Calculated properties

| Formula | Space group | Case | Functional | Result |
|---|---|---|---|---|
| PtSe2 | - | ultrathin sheet, two layers, parallel, Se over Pt | LDA | electron affinity 4.7 eV |
| cubic Ta2WCo | Fm-3m, no. 225 | - | PET-OMat-S (machine-learned potential) | shear modulus (Hill average) 91.00 GPa; Young's modulus (Hill average) 237.9 GPa; elastic constant C11 319.0 GPa; elastic constant C12 149.3 GPa; elastic constant C44 95.38 GPa; highest zone-centre vibration of the computed cell 193.8 cm⁻¹ |